Calculated properties

an antimony adatom on ruthenium (0001) (unreacted with the surface) was studied in RPBE (remark: the same calculation in r2SCAN+rVV10 missed its lab check), where its Eb = E_slab + E_atom − E_slab+atom equals 3.93 eV.

Within rev-vdW-DF2, a single Ru adatom on α-cristobalite SiO2(101) with 4.9 single silanols per nm² (unreacted with the surface) (remark: the same calculation in r2SCAN+rVV10 missed its lab check; may include a change of the surface itself; rests on an intact structure that is metastable against reacting with the surface) is found to have an Eb = E_slab + E_atom − E_slab+atom of 0.87 eV.

an adsorbed Au monomer on the clean (001) surface of beta-Mo2N (unreacted with the surface) was studied in RPBE (remark: the same calculation in r2SCAN+rVV10 missed its lab check), where its Eb = E_slab + E_atom − E_slab+atom equals 2.91 eV.

Within r²SCAN+rVV10, a single iron atom supported on bare m-HfO2(-111) (unreacted with the surface) (remark: this method missed its lab check; rests on an intact structure that is metastable against reacting with the surface) is found to have an Eb = E_slab + E_atom − E_slab+atom of 2.05 eV.